Simulation summary

Crystal, Space group, Case, Functional, Remark, Result, measured
Sn2GeSi3N8, Pm, -2.4% uniaxial strain along [001], r2SCAN meta-GGA, -, lattice constant a 7.909 Å; lattice constant b 3.101 Å; lattice constant c 7.766 Å; density 4.908 g/cm³; mean distance to the nearest neighbour 1.805 Å; shortest distance from N to its first shell of neighbours 1.725 Å, -
Ta3Nb2C5, Cm, +1.5% uniaxial strain along [001], DFT (PBEsol), -, lattice constant a 12.50 Å; lattice constant b 3.020 Å; lattice constant c 6.054 Å; density 11.50 g/cm³; mean distance to the nearest neighbour 2.240 Å; shortest distance from Ta to its first shell of neighbours 2.230 Å, -
WMoSb2Cl2, P-6m2, -, rev-vdW-DF2, -, lattice constant a 3.173 Å; lattice constant c 14.54 Å; density 7.784 g/cm³; mean distance to the nearest neighbour 2.683 Å, -
Rb3NaV2O7, C2221, -, PBE+U, -, lattice constant a 6.586 Å; lattice constant b 10.50 Å; lattice constant c 14.80 Å, -
NaLaHf2O6, Amm2, at 2 GPa, DFT (PBE), -, lattice constant a 8.250 Å; lattice constant b 5.745 Å; lattice constant c 5.799 Å; density 7.430 g/cm³; mean distance to the nearest neighbour 2.139 Å; shortest distance from Na to its first shell of neighbours 2.518 Å, -
Al2GeSiO7, Cm, -1.5% biaxial strain in the (001) plane, DFT (PBEsol), -, lattice constant a 6.256 Å; lattice constant b 7.720 Å; lattice constant c 4.967 Å; density 3.905 g/cm³; mean distance to the nearest neighbour 1.703 Å; shortest distance from Si to its first shell of neighbours 1.590 Å, -
SnMnNd, P63mc, -, DFT (PBE), -, lattice constant a 9.489 Å; lattice constant c 7.501 Å, -
MnLi2Si2O6, C2/c, -, PBE+U, -, lattice constant a 5.889 Å; lattice constant b 9.943 Å; lattice constant c 9.336 Å; β of the conventional cell 90.70 °, -
Co12PrErP7, P-6, -, DFT (PBE), -, lattice constant a 9.046 Å; lattice constant c 3.604 Å, -
ordered Tl3Si0.5Ge0.5F7, Cmmm, "biaxial ε_∥ = +1.2%, (100) plane", r2SCAN meta-GGA, -, lattice constant a 11.04 Å; lattice constant b 11.31 Å; lattice constant c 5.977 Å; density 7.090 g/cm³; mean distance to the nearest neighbour 2.148 Å; shortest distance from Si to its first shell of neighbours 1.700 Å, -
Mn2PI, Cm, -, DFT (PBE), -, lattice constant a 6.683 Å; lattice constant b 3.830 Å; lattice constant c 6.735 Å; density 5.438 g/cm³; mean distance to the nearest neighbour 2.530 Å; β of the conventional cell 108.5 °, -
Bi3Tl2Pt4I3, -, two-dimensional structure, r2SCAN meta-GGA, -, lattice constant a 7.929 Å; lattice constant b 14.39 Å; mean distance to the nearest neighbour 2.761 Å; height between the outermost atoms 3.435 Å, -
BVO4, I-4, -, r2SCAN meta-GGA, doubtful, lattice constant a 4.837 Å, -
HfMg4SiO8, C2/m, 8 GPa, r2SCAN meta-GGA, -, lattice constant a 10.15 Å; lattice constant b 5.808 Å; lattice constant c 5.892 Å; density 5.048 g/cm³; mean distance to the nearest neighbour 1.874 Å; shortest distance from Si to its first shell of neighbours 1.775 Å, -
Cu2CoSnSe4 (copper cobalt tin selenide), Fmm2, +3% strain applied along the [001] axis, DFT (PBEsol), -, lattice constant a 7.829 Å; lattice constant b 7.875 Å; lattice constant c 11.39 Å; density 5.871 g/cm³; mean distance to the nearest neighbour 2.376 Å; shortest distance from Sn to its first shell of neighbours 2.634 Å, "unstrained Cu2CoSnSe4 (tetragonal, I-42m): density 5.6699 g/cm³ (calculated from X-ray cell)"
YFe10Ge2, Immm, -, DFT (PBE), -, lattice constant a 4.770 Å; lattice constant b 8.414 Å; lattice constant c 8.495 Å, -